Computed values

a-In–Ga–Zn–O with cation ratio In:Ga:Zn = 1:3:6, Zn atom (bonded to 4 O; 3.92 Å from the defect) at an O vacancy with one H 2.5 Å away (charge -1; as H on metal; the missing O was bonded to 1 Ga and 2 Zn; the metals nearest to the vacant site are Zn at 1.3 Å, Ga at 1.7 Å, Ga at 2.8 Å, Zn at 2.9 Å and Zn at 3.4 Å) by DFT (r2SCAN) (remark: not checked against measurements; a learned potential made the glass; metals trap two of the electrons, and in HSE06 such forms are almost never as stable as charge +1; without the cell's charged background, about 0.2 eV higher per unit of positive charge; with the core hole its sign may differ) -> initial-state Zn 1s binding-energy shift (relative to its element's mean in the defect-free film) -0.07 eV, initial-state Zn 1s binding-energy shift (relative to the same atom without the defect) -0.06 eV
amorphous GaZnO_x (Ga/Zn = 1/5), Zn atom (bonded to 4 O; 3.67 Å from the defect) at an O vacancy holding two H (charge 0; as two H on metals; the missing O was bonded to 4 Zn; nearest metals Zn at 2.0 Å, Zn at 2.1 Å, Zn at 2.4 Å, Zn at 2.8 Å and Zn at 2.9 Å) by DFT (r2SCAN) (remark: not checked against measurements; a learned potential made the glass; includes a lasting rearrangement of the glass; with the core hole its sign may differ) -> initial-state Zn 1s binding-energy shift (relative to its element's mean in the defect-free film) -0.10 eV, initial-state Zn 1s binding-energy shift (relative to the same atom without the defect) -0.27 eV
amorphous InZnO_x (In/Zn = 1/3), Zn atom (bonded to 4 O; 3.34 Å from the defect) at interstitial H (charge -1; as a hydroxyl; nearest metals Zn at 2.3 Å, Zn at 2.5 Å, Zn at 2.7 Å, In at 2.7 Å and In at 2.7 Å) by DFT (r2SCAN) (remark: not checked against measurements; a learned potential made the glass; it may ionize in a larger cell; metals trap two of the electrons, and in HSE06 such forms are almost never as stable as charge +1; without the cell's charged background, about 0.2 eV higher per unit of positive charge; with the core hole its sign may differ) -> initial-state Zn 1s binding-energy shift (relative to its element's mean in the defect-free film) -0.07 eV, initial-state Zn 1s binding-energy shift (relative to the same atom without the defect) -0.01 eV
amorphous In-Zn oxide (In:Zn = 2:1), Zn atom (bonded to 5 O; 3.94 Å from the defect) at an O vacancy with one H 4.4 Å away (charge -1; as H on metal; the missing O was bonded to 2 In and 2 Zn; the metals nearest to the vacant site are In at 1.8 Å, In at 2.0 Å, Zn at 2.2 Å, Zn at 3.2 Å and In at 3.5 Å) by DFT (r2SCAN) (remark: not checked against measurements; a learned potential made the glass; the structure isn't a minimum in HSE06; it may ionize in a larger cell; metals trap two of the electrons, and in HSE06 such forms are almost never as stable as charge +1; without the cell's charged background, about 0.2 eV higher per unit of positive charge; with the core hole its sign may differ) -> initial-state Zn 1s binding-energy shift (relative to its element's mean in the defect-free film) 0.24 eV, initial-state Zn 1s binding-energy shift (relative to the same atom without the defect) 0.03 eV
amorphous In-Ga-Zn oxide (In:Ga:Zn = 1:1:2), Zn atom (bonded to 4 O; 3.77 Å from the defect) at an O vacancy (charge +2; the missing O was bonded to 1 Ga and 2 Zn; nearest metals Zn at 2.4 Å, Zn at 2.5 Å, Ga at 3.0 Å, Zn at 3.1 Å and Ga at 3.3 Å) by DFT (r2SCAN) (remark: not checked against measurements; a learned potential made the glass; without the cell's charged background, about 0.2 eV higher per unit of positive charge; with the core hole its sign may differ) -> initial-state Zn 1s binding-energy shift (relative to its element's mean in the defect-free film) -0.22 eV, initial-state Zn 1s binding-energy shift (relative to the same atom without the defect) -0.16 eV
amorphous Ga-Zn oxide (Ga:Zn = 1:2), Zn atom (bonded to 4 O; 3.92 Å from the defect) at an O vacancy with one H 2.6 Å away (charge -1; as H on metal; the missing O was bonded to 4 Zn; the metals nearest to the vacant site are Zn at 1.5 Å, Zn at 1.6 Å, Zn at 1.8 Å, Zn at 2.1 Å and Zn at 3.5 Å) by DFT (r2SCAN) (remark: not checked against measurements; a learned potential made the glass; metals trap two of the electrons, and in HSE06 such forms are almost never as stable as charge +1; without the cell's charged background, about 0.2 eV higher per unit of positive charge; with the core hole its sign may differ) -> initial-state Zn 1s binding-energy shift (relative to its element's mean in the defect-free film) 0.05 eV, initial-state Zn 1s binding-energy shift (relative to the same atom without the defect) -0.12 eV
amorphous GaZnO_x (Ga/Zn = 2/1), Zn atom (bonded to 4 O; 3.93 Å from the defect) at an O vacancy holding two H (charge +2; as one H on metal and a hydroxyl; the missing O was bonded to 2 Ga and 2 Zn; nearest metals Ga at 1.7 Å, Ga at 2.3 Å, Zn at 2.4 Å, Zn at 2.5 Å and Ga at 3.5 Å) by DFT (r2SCAN) (remark: not checked against measurements; a learned potential made the glass; without the cell's charged background, about 0.2 eV higher per unit of positive charge; with the core hole its sign may differ) -> initial-state Zn 1s binding-energy shift (relative to its element's mean in the defect-free film) -0.27 eV, initial-state Zn 1s binding-energy shift (relative to the same atom without the defect) -0.01 eV
a-In–Ga–Zn–O with cation ratio In:Ga:Zn = 3:1:1, Zn atom (bonded to 4 O; 3.11 Å from the defect) at an O vacancy holding one H (charge +1; as H on metal; the missing O was bonded to 4 In; nearest metals In at 2.1 Å, In at 2.3 Å, In at 2.3 Å, In at 2.5 Å and In at 3.1 Å) by DFT (r2SCAN) (remark: not checked against measurements; a learned potential made the glass; without the cell's charged background, about 0.2 eV higher per unit of positive charge; with the core hole its sign may differ) -> initial-state Zn 1s binding-energy shift (relative to its element's mean in the defect-free film) -0.10 eV, initial-state Zn 1s binding-energy shift (relative to the same atom without the defect) -0.01 eV
a-In–Ga–Zn–O with cation ratio In:Ga:Zn = 2:1:3, Zn atom (bonded to 4 O; 2.55 Å from the defect) at interstitial H (charge +1; as a hydroxyl; nearest metals Zn at 2.4 Å, Zn at 2.5 Å, Zn at 2.6 Å, Ga at 2.9 Å and Zn at 3.2 Å) by DFT (r2SCAN) (remark: not checked against measurements; a learned potential made the glass; includes a lasting rearrangement of the glass; without the cell's charged background, about 0.2 eV higher per unit of positive charge; with the core hole its sign may differ) -> initial-state Zn 1s binding-energy shift (relative to its element's mean in the defect-free film) 0.04 eV, initial-state Zn 1s binding-energy shift (relative to the same atom without the defect) 0.15 eV
amorphous InZnO_x (In/Zn = 1/2), Zn atom (neighbours O at 1.94, 2.02, 2.05 and 2.23 Å; H at 1.66 Å; nearest metal In at 2.90 Å; 1.66 Å from the defect) at an O vacancy holding two H (charge 0; as two H on metals; the missing O was bonded to 2 In and 1 Zn; nearest metals Zn at 1.8 Å, In at 1.9 Å, In at 2.4 Å, In at 3.1 Å and Zn at 3.6 Å) by DFT (r2SCAN) (remark: not checked against measurements; a learned potential made the glass; with the core hole its sign may differ) -> initial-state Zn 1s binding-energy shift (relative to its element's mean in the defect-free film) 0.29 eV, initial-state Zn 1s binding-energy shift (relative to the same atom without the defect) 0.12 eV
amorphous In-Ga-Zn oxide (In:Ga:Zn = 5:1:6), Zn atom (bonded to 5 O; to 4 O without the defect; 2.44 Å from the defect) at interstitial H (charge -1; as a hydroxyl; nearest metals Zn at 2.3 Å, Zn at 2.4 Å, Zn at 2.5 Å, In at 2.5 Å and Zn at 2.8 Å) by DFT (r2SCAN) (remark: not checked against measurements; a learned potential made the glass; it may ionize in a larger cell; metals trap two of the electrons, and in HSE06 such forms are almost never as stable as charge +1; without the cell's charged background, about 0.2 eV higher per unit of positive charge; with the core hole its sign may differ) -> initial-state Zn 1s binding-energy shift (relative to its element's mean in the defect-free film) -0.11 eV, initial-state Zn 1s binding-energy shift (relative to the same atom without the defect) -0.50 eV
a-In–Ga–Zn–O with cation ratio In:Ga:Zn = 1:4:1, Zn atom (bonded to 5 O and 1 H; to 5 O without the defect; 1.86 Å from the defect) at an O vacancy holding two H (charge 0; as two H on metals; the missing O was bonded to 3 Ga and 1 Zn; nearest metals Ga at 1.7 Å, Ga at 2.0 Å, Ga at 2.4 Å, Zn at 2.7 Å and Ga at 3.5 Å) by DFT (r2SCAN) (remark: not checked against measurements; a learned potential made the glass; with the core hole its sign may differ) -> initial-state Zn 1s binding-energy shift (relative to its element's mean in the defect-free film) 0.11 eV, initial-state Zn 1s binding-energy shift (relative to the same atom without the defect) -0.19 eV
amorphous In-Zn oxide (In:Zn = 1:5), Zn atom (bonded to 4 O; to 5 O without the defect; 2.38 Å from the defect) at an O vacancy holding one H (charge +1; as H on metal; the missing O was bonded to 1 In and 3 Zn; nearest metals Zn at 2.1 Å, Zn at 2.2 Å, Zn at 2.4 Å, In at 2.4 Å and Zn at 3.1 Å) by DFT (r2SCAN) (remark: not checked against measurements; a learned potential made the glass; without the cell's charged background, about 0.2 eV higher per unit of positive charge; with the core hole its sign may differ) -> initial-state Zn 1s binding-energy shift (relative to its element's mean in the defect-free film) 0.73 eV, initial-state Zn 1s binding-energy shift (relative to the same atom without the defect) 0.41 eV
amorphous In-Ga-Zn oxide (In:Ga:Zn = 1:3:2), Zn atom (bonded to 4 O; 3.67 Å from the defect) at interstitial H (charge -1; as H on metal; nearest metals Zn at 1.7 Å, Zn at 1.7 Å, Ga at 2.6 Å, Ga at 3.0 Å and Zn at 3.6 Å) by DFT (r2SCAN) (remark: not checked against measurements; a learned potential made the glass; usually not the lowest form at this charge; without the cell's charged background, about 0.2 eV higher per unit of positive charge; with the core hole its sign may differ) -> initial-state Zn 1s binding-energy shift (relative to its element's mean in the defect-free film) 0.05 eV, initial-state Zn 1s binding-energy shift (relative to the same atom without the defect) 0.09 eV
amorphous Ga-Zn oxide (Ga:Zn = 5:1), Zn atom (bonded to 4 O; 2.93 Å from the defect) at an O vacancy holding two H (charge 0; as two H on metals; the missing O was bonded to 3 Ga; nearest metals Ga at 1.8 Å, Ga at 2.1 Å, Ga at 2.2 Å, Ga at 3.1 Å and Zn at 3.4 Å) by DFT (r2SCAN) (remark: not checked against measurements; a learned potential made the glass; with the core hole its sign may differ) -> initial-state Zn 1s binding-energy shift (relative to its element's mean in the defect-free film) -0.21 eV, initial-state Zn 1s binding-energy shift (relative to the same atom without the defect) -0.08 eV
amorphous InZnO_x (In/Zn = 5/1), Zn atom (bonded to 5 O; to 4 O without the defect; 2.50 Å from the defect) at interstitial H (charge +1; as a hydroxyl; nearest metals Zn at 2.5 Å, In at 2.6 Å, In at 2.6 Å, In at 3.0 Å and Zn at 3.2 Å) by DFT (r2SCAN) (remark: not checked against measurements; a learned potential made the glass; without the cell's charged background, about 0.2 eV higher per unit of positive charge; with the core hole its sign may differ) -> initial-state Zn 1s binding-energy shift (relative to its element's mean in the defect-free film) 0.31 eV, initial-state Zn 1s binding-energy shift (relative to the same atom without the defect) 0.31 eV
amorphous GaZnO_x (Ga/Zn = 1/1), Zn atom (neighbours O at 1.87, 1.95, 1.97 and 2.45 Å; nearest metal Zn at 2.74 Å; 2.5 Å from the defect) at an O vacancy (charge +2; the missing O was bonded to 4 Zn; nearest metals Zn at 2.3 Å, Zn at 2.5 Å, Zn at 2.7 Å, Zn at 2.7 Å and Ga at 3.3 Å) by DFT (r2SCAN) (remark: not checked against measurements; a learned potential made the glass; without the cell's charged background, about 0.2 eV higher per unit of positive charge; with the core hole its sign may differ) -> initial-state Zn 1s binding-energy shift (relative to its element's mean in the defect-free film) 0.90 eV, initial-state Zn 1s binding-energy shift (relative to the same atom without the defect) 0.78 eV
a-In–Ga–Zn–O with cation ratio In:Ga:Zn = 1:2:1, Zn atom (bonded to 4 O and 1 H; to 4 O without the defect; 1.94 Å from the defect) at an O vacancy with one H 3.9 Å away (charge -1; as H on metal; the missing O was bonded to 1 In and 2 Ga; the metals nearest to the vacant site are In at 1.4 Å, Ga at 1.7 Å, Zn at 2.2 Å, Ga at 2.8 Å and Zn at 3.6 Å) by DFT (r2SCAN) (remark: not checked against measurements; a learned potential made the glass; metals trap two of the electrons, and in HSE06 such forms are almost never as stable as charge +1; without the cell's charged background, about 0.2 eV higher per unit of positive charge; with the core hole its sign may differ) -> initial-state Zn 1s binding-energy shift (relative to its element's mean in the defect-free film) 0.29 eV, initial-state Zn 1s binding-energy shift (relative to the same atom without the defect) 0.07 eV
melt-quenched amorphous InGaZnO4 (quench rate 270 K/ps), Zn atom (bonded to 4 O; 2.47 Å from the defect) at two interstitial H from a split H2 (charge 0; as one H on metal and a hydroxyl; the metals nearest to either H are Zn at 1.7 Å, In at 2.1 Å, Zn at 2.5 Å, Zn at 2.5 Å and In at 2.7 Å) by DFT (r2SCAN) (remark: not checked against measurements; a learned potential made the glass; with the core hole its sign may differ) -> initial-state Zn 1s binding-energy shift (relative to its element's mean in the defect-free film) 0.07 eV, initial-state Zn 1s binding-energy shift (relative to the same atom without the defect) 0.52 eV
amorphous InZnO_x (In/Zn = 1/1), Zn atom (with a share of the trapped electrons; neighbours O at 1.93, 1.98 and 2.05 Å; nearest metal In at 2.63 Å; 2.48 Å from the defect) at interstitial H (charge -1; as a hydroxyl; nearest metals Zn at 2.5 Å, Zn at 2.5 Å, In at 2.6 Å, In at 2.9 Å and In at 3.1 Å) by DFT (r2SCAN) (remark: not checked against measurements; a learned potential made the glass; it may ionize in a larger cell; metals trap two of the electrons, and in HSE06 such forms are almost never as stable as charge +1; includes a lasting rearrangement of the glass; without the cell's charged background, about 0.2 eV higher per unit of positive charge; with the core hole its sign may differ) -> initial-state Zn 1s binding-energy shift (relative to its element's mean in the defect-free film) 0.60 eV, initial-state Zn 1s binding-energy shift (relative to the same atom without the defect) 0.83 eV